First-principles data

| crystal | symmetry | case | functional | remark | result |
|---|---|---|---|---|---|
| TiN | No. 225 | Ta at an interstitial site (Ta_i) | RPBE on r2SCAN geometries | not checked against measurements; it pushes an atom of Ti off its site | impurity formation energy of Ta with μ_Ta = E_bulk(Ta) 9.73 eV |
| TaC | Fm-3m | Al on C's site | RPBE on r2SCAN geometries | not checked against measurements | Al impurity formation energy, referenced to bulk Al and diamond 5.57 eV |
| interstitial Ru in amorphous TaN | - | geometry-optimized from the largest cavities, site average | PBEsol on r2SCAN geometries | not checked against measurements; a learned potential made the glass | solution energy with bulk ruthenium as the reference state 0.53 eV |
| interstitial Mo in amorphous HfSiO4 | - | charge state +2, EF at midgap, averaged over the lowest-energy site of each cell | DFT-r2SCAN | not checked against measurements; a learned potential made the glass | solution energy with bulk molybdenum as the reference state 1.79 eV; E_sol (ref. free Mo atom) -3.83 eV |